Simulation summary

Task: estimate the EAM (force field) result for Ag3 Au1 Ta6 (Amm2) (remark: doubtful: it relaxed to a cell whose proportions differ from the given one's by over 8%).
Answer: shear modulus (Hill average) 45.79 GPa, Young's modulus (Hill average) 124.2 GPa, highest zone-centre vibration of the computed cell 164.8 cm⁻¹, energy of mixing from Ta3Ag2 and Ta3Au2 in the I4/mmm structure -5.406 meV/atom, Poisson's ratio (Hill average) 0.356 and longitudinal speed of sound in a polycrystal 3.746 km/s